Calculated properties

Formula & System & Method & Remark & C_Q(¹¹⁵In) [MHz] & ηQ \\
\hline
low-density a-InGaZnO4 (ρ = 4.75 g/cm³) & In atom (neighbours O at 2.07, 2.09, 2.09, 2.11 and 2.26 Å; nearest metal Ga at 3.34 Å; 2.65 Å from the defect) at interstitial H (charge +1; as a hydroxyl; nearest metals In at 2.5 Å, In at 2.5 Å, Zn at 2.6 Å, In at 2.7 Å and In at 2.7 Å) & LAK on r2SCAN geometries & such values missed their lab check, which had only other elements; a learned potential made the glass & 221 & 0.47 \\